First-principles data

Formula, Space group, Theory, Result
rhombohedral CdNiO2, "R-3m, No. 166", r²SCAN+U, ρ_calc 7.66 g/cm^3
rhombohedral H48K16LiMn7V8, "R3m, No. 160", r²SCAN+rVV10, ρ_calc 2.40 g/cm^3; ΔE vs. competing phases 13 meV per atom; cohesion energy 2.67 eV atom⁻¹; density of states at the Fermi level 0.02 per eV per atom